Simulation summary

## ordered K0.5Li0.5TaO3 in R32
DFT (PBEsol) results
formation energy: -2.71 eV/atom